We ran r2SCAN on substitutional Ta on the Ir site in amorphous Ir45Ta55 (mean of the per-site values) (remark: not checked against measurements; a learned potential made the glass; some hops end in hardly any well; only 1 site gave a value; sites were chosen for an easy hop of the host's atom) and found that its barrier to hop into a neighbouring Ir vacancy is 0.18 eV.